DFT results

DFT-r2SCAN gives Cr₅B₃ (I4/mcm) a shortest B–B distance of 1.81 Å and a Cr–B nearest-neighbor distance of 2.15 Å.
DFT-r2SCAN gives LaPd₂Al (P6₃/mmc) a Pd–Al nearest-neighbor distance of 2.62 Å and a La–Pd nearest-neighbor distance of 3.10 Å.
DFT-r2SCAN gives Mg₃Rh (P6₃/mmc) a Mg–Rh nearest-neighbor distance of 2.64 Å.
DFT-r2SCAN gives CsCo₂Se₂ (I4/mmm) a Co–Se nearest-neighbor distance of 2.45 Å and a Cs–Se nearest-neighbor distance of 3.63 Å.
DFT-r2SCAN gives La₃Ir₂In₄ (P6̄) an Ir–In nearest-neighbor distance of 2.82 Å, a La–Ir nearest-neighbor distance of 3.02 Å and a shortest In–In distance of 3.07 Å.
DFT-r2SCAN gives HfCu₄In (F4̄3m) a shortest Cu–Cu distance of 2.47 Å, a Cu–In nearest-neighbor distance of 2.91 Å and a Hf–Cu nearest-neighbor distance of 2.91 Å.
r2SCAN+U gives Na₃NiRh₃O₈ (R3̄m) a Rh–O nearest-neighbor distance of 2.01 Å, a Ni–O nearest-neighbor distance of 2.04 Å and a Na–O nearest-neighbor distance of 2.34 Å.
DFT-r2SCAN gives SrEu₂NpO₆ (C2/m) a Np–O nearest-neighbor distance of 2.11 Å, a Eu–O nearest-neighbor distance of 2.40 Å and a Sr–O nearest-neighbor distance of 2.40 Å.
DFT-r2SCAN gives Rh₂Cm₂O₇ (Fd3̄m) a Rh–O nearest-neighbor distance of 2.01 Å and a shortest Cm–O bond length of 2.23 Å.
r2SCAN+rVV10 gives C₈H₁₈Cl₂N₆O₄Pt (P1̄) an O–H nearest-neighbor distance of 0.97 Å, a N–H nearest-neighbor distance of 1.02 Å, a C–H nearest-neighbor distance of 1.09 Å, a C–O nearest-neighbor distance of 1.23 Å, a C–N nearest-neighbor distance of 1.31 Å and a Pt–N nearest-neighbor distance of 2.02 Å.
r2SCAN+rVV10 predicts that SrCaSn₂As₂ (P4mm) has a Sn–As nearest-neighbor distance of 2.54 Å, a Ca–As nearest-neighbor distance of 3.00 Å and a Sr–As nearest-neighbor distance of 3.07 Å.
DFT-r2SCAN predicts that Pd₅AuAs (P4/mmm) has a Pd–As nearest-neighbor distance of 2.48 Å and a Pd–Au nearest-neighbor distance of 2.82 Å.
r2SCAN+rVV10 gives Ca2MnTe3 (Cmcm) a Mn–Te nearest-neighbor distance of 2.69 Å and a Ca–Te nearest-neighbor distance of 3.14 Å.
r2SCAN+rVV10 gives CsErCuSe₃ (Cmcm) a Cu–Se nearest-neighbor distance of 2.41 Å, an Er–Se nearest-neighbor distance of 2.79 Å and a Cs–Se nearest-neighbor distance of 3.60 Å.
DFT-r2SCAN gives BaGaAl (C2) a Ga–Al nearest-neighbor distance of 2.54 Å, a Ba–Ga nearest-neighbor distance of 3.35 Å and a Ba–Al nearest-neighbor distance of 3.42 Å.
DFT-r2SCAN predicts that Mg2RhAu6 (C2/m) has a Mg–Rh nearest-neighbor distance of 2.75 Å, a Mg–Au nearest-neighbor distance of 2.76 Å and a shortest Au–Au distance of 2.78 Å.